Calculated properties

At the RPBE//rev-vdW-DF2 level, the elementary step CH2N* → CH2* + N* over the TiN(100) facet terminated by both nitrogen and titanium (remark: a much lower path may exist) shows an activation barrier from the adsorbed reactant of 2.99 eV.
At the r²SCAN+rVV10//rev-vdW-DF2 level, the reaction cyclo[C(C(C)(CH3))CHCC(CH2)CHCH]* → cyclo[C(C(C)(CH3))CCC(CH2)CHCH]* + H* on Ru(0001) (remark: the same calculation in rev-vdW-DF2 missed its lab check) shows an activation barrier from the adsorbed reactant of 0.99 eV.
According to r²SCAN+rVV10//rev-vdW-DF2, loss of one Cl atom from adsorbed SiCl3CH3 to the surface, forming SiCl2CH3* and Cl*, on Si-terminated TiSi2 (C54) (111) (remark: the same calculation in rev-vdW-DF2 missed its lab check) has an activation barrier from the adsorbed reactant of 0.84 eV and an energy of the transition state relative to the gas-phase reactant of 0.44 eV.
According to rev-vdW-DF2, decomposition of adsorbed Mo(CO)6 to adsorbed Mo(CO)5 and adsorbed CO on the Mo(111) surface (remark: this method missed its lab check) has an activation barrier from the adsorbed reactant of 0.09 eV and an energy of the transition state relative to the gas-phase reactant of -4.33 eV.
According to rev-vdW-DF2, the decomposition of surface-bound SiH2Cl to surface-bound SiH2 and chlorine adatom on Rh(211) (remark: this method missed its lab check; a bond is so stretched that an adsorbate may be little more than its pieces) has an activation barrier from the adsorbed reactant of 0.04 eV.
According to RPBE//rev-vdW-DF2, decomposition of adsorbed CH3CH to adsorbed CH3 and adsorbed CH on the Ir(111) surface has an activation barrier from the adsorbed reactant of 0.97 eV.
At the r²SCAN+rVV10//rev-vdW-DF2 level, *CH3C → *CH2C + *H on the Al/Ir-terminated IrAl(110) facet (remark: the same calculation in rev-vdW-DF2 missed its lab check) shows an activation barrier from the adsorbed reactant of 0.81 eV.
At the RPBE//rev-vdW-DF2 level, the reaction Mo(Cp)* → Mo* + (Cp)* on Si-terminated Mo3Si(110) shows an activation barrier from the adsorbed reactant of 2.75 eV.